Q: What does DFT-r2SCAN give for YZrRhCu (space group F-43m)?
A: The permittivity at 633 nm (ε1) is -1.9 and the permittivity at 633 nm (ε2) is 12.

Q: What does r²SCAN+rVV10 give for tetragonal Sr4GaBi4 (space group P42/nmc, #137)?
A: The permittivity at 633 nm (ε1) is 11 and the permittivity at 633 nm (ε2) is 6.7.

Q: What does DFT-r2SCAN give for LaIrGa (space group Pnma)?
A: The permittivity at 633 nm (ε1) is 1.2 and the permittivity at 633 nm (ε2) is 18.

Task: estimate the r²SCAN+rVV10 result for orthorhombic La4SnTe2S (space group Imma, #74).
Answer: permittivity at 633 nm (ε1) 4.2 and permittivity at 633 nm (ε2) 7.8

Q: What does DFT-r2SCAN give for hexagonal TiP (space group P63/mmc, #194)?
A: The permittivity at 633 nm (ε1) is 5.7 and the permittivity at 633 nm (ε2) is 14.

Q: What does DFT-r2SCAN give for tetragonal CaIn2Ga2 (space group I4/mmm, #139)?
A: The permittivity at 633 nm (ε1) is -1.7 and the permittivity at 633 nm (ε2) is 36.

Task: estimate the DFT-r2SCAN result for orthorhombic Y2Ni3Al5 (space group Cmc21, #36).
Answer: permittivity at 633 nm (ε1) 0.34 and permittivity at 633 nm (ε2) 19

Q: What does DFT-r2SCAN give for Ti3MoAl (space group Cmcm)?
A: The permittivity at 633 nm (ε1) is -2.0 and the permittivity at 633 nm (ε2) is 28.

Task: estimate the DFT-r2SCAN result for NdZnSn (space group P63/mmc).
Answer: permittivity at 633 nm (ε1) 1.8 and permittivity at 633 nm (ε2) 20

Q: What does DFT-r2SCAN give for BaSrCu2Sn4 (space group Amm2)?
A: The permittivity at 633 nm (ε1) is 1.8 and the permittivity at 633 nm (ε2) is 16.

Q: What does DFT-r2SCAN give for La2PdAu3Ge4 (space group P4mm)?
A: The permittivity at 633 nm (ε1) is 2.5 and the permittivity at 633 nm (ε2) is 19.

Q: What does DFT-r2SCAN give for orthorhombic Mg2In3Sn3 (space group Pmmm, #47)?
A: The permittivity at 633 nm (ε1) is -32 and the permittivity at 633 nm (ε2) is 22.